Calculated properties

compound  space group  case  method  remark  result  experiment
Co2NCl  P3m1  -  MACE-MPA-0 (machine-learned potential)  doubtful: it relaxed to a cell whose proportions differ from the given one's by over 8%  lowest optical phonon at the zone centre (negative if imaginary) 96.57 cm⁻¹  -
CuBr2  C2/m  +1.6% (001) biaxial strain  GFN1-xTB (tight binding)  doubtful: it relaxed to a cell whose proportions differ from the given one's by over 8%  calculated band gap 0.00 eV  -
TaVO5  Pnma  -1.2% (001) biaxial strain  HSE  -  calculated band gap 3.50 eV  -
ScInN2  P3m1  -  GGA-PBEsol  -  elastic constant C33 157.7 GPa; elastic constant C44 48.68 GPa; Poisson's ratio (Hill average) 0.348; longitudinal speed of sound in a polycrystal 6.187 km/s; transverse speed of sound in a polycrystal 2.986 km/s; elastic Debye temperature 407.2 K  -
Pt3ZnO6  Cmmm  +1.5% uniaxial strain along [100]  r²SCAN  -  mean electron effective mass 0.63 m_e  -
HfZrSi2S8  I-4m2  -  GGA-PBEsol  -  density 3.909 g/cm³; mean distance to the nearest neighbour 2.206 Å; lattice constant a 8.207 Å; lattice constant c 7.345 Å; mean distance from the S site to its first shell of neighbours 2.123 Å  -
β-CsPbI3  -  -  GGA-PBE  -  calculated smallest direct gap 1.350 eV  -
TiTaWMo  Cmm2  -0.8% (010) biaxial strain  PET-OMAD-S (machine-learned potential)  -  volume 15.9 Å³/atom  -
zincochromite (ZnCr2O4)  -  magnetic ordering: ferromagnetic  GGA-PBEsol  -  lattice constant a 8.301 Å; density 5.419 g/cm³; mean distance to the nearest neighbour 1.972 Å  ZnCr2O4 (H1_1 (spinel type), Fd-3m): a = 8.33 Å (diffraction); ZnCr2O4 (spinel, Fd-3m): density = 5.3 g/cm³
Al3AsSb2  P3m1  -3% biaxial strain in the (10-10) plane, other dimensions held  GGA-PBEsol  -  lowest optical phonon at the zone centre (negative if imaginary) 36.71 cm⁻¹  -
w-BN  -  +3% (0001) biaxial strain  r²SCAN  -  lowest optical phonon at the zone centre (negative if imaginary) 482.9 cm⁻¹; mean electronic relative permittivity 4.516  unstrained BN (zincblende, F-43m): electronic permittivity = 4.46 (300 K)
MgZnF4  I4_1/amd  -  rev-vdW-DF2  -  mean electron effective mass 0.47 m_e  -
LuCo3Ag2  P6/mmm  -  PET-OMat-S (machine-learned potential)  -  lowest optical phonon at the zone centre (negative if imaginary) -48.78 cm⁻¹  -
hexagonal BaCl2  -  -1.5% uniaxial strain parallel to [11-20]  GGA-PBE  -  mean electron effective mass 0.61 m_e  -
cubic RbNiF3  Pm-3m  -  GGA-PBE  -  shear modulus (Hill average) 39.60 GPa; Young's modulus (Hill average) 100.8 GPa; highest zone-centre vibration of the computed cell 422.0 cm⁻¹; largest spin moment on one atom 1.614 μB; Poisson's ratio (Hill average) 0.273; longitudinal speed of sound in a polycrystal 5.160 km/s  -
SnSeO5  Pnma  -  HSEsol  -  calculated smallest direct gap 1.136 eV  -
MgMnCo2Ag2  P2_1/m  -2.25% uniaxial strain parallel to [001]  GGA-PBEsol  -  density of states within about 0.4 eV of the Fermi level 0.947 states/eV per atom; spin polarisation near the Fermi level -20.14 %; largest spin moment on one atom 2.758 μB; energy relative to the unstrained cell 1.247 meV/atom; uniaxial stress, positive in tension -1.286 GPa  -
Ba2SrIrO6  Fm-3m  -1% uniaxial strain along [001]  PET-OMat-S (machine-learned potential)  not the ground state  energy relative to the unstrained cell 1.045 meV/atom; uniaxial stress, positive in tension -2.095 GPa  -
Ba2RuTaO6  Fm-3m  -  revPBE  -  density of states within about 0.2 eV of the Fermi level 0.350 states/eV per atom; spin polarisation near the Fermi level -83.94 %; largest spin moment on one atom 0.761 μB  -
Ge2Si  P-3m1  -  GGA-PBEsol  -  calculated smallest direct gap 0.656 eV  -
Pd2GeSi  Pmn2_1  -  WC  -  density of states within about 0.2 eV of the Fermi level 0.257 states/eV per atom  -
SnSi  Pmma  -  LDA  without LO-TO splitting  highest zone-center phonon frequency 418 cm-1  -
W3MoS12  P4/mmm  -  GGA-PBEsol  -  volume 24.9 Å³/atom  -
Nb2CSi  Pmmn  pressurized to 12 GPa  LDA (VWN)  -  density of states within about 0.2 eV of the Fermi level 0.573 states/eV per atom  -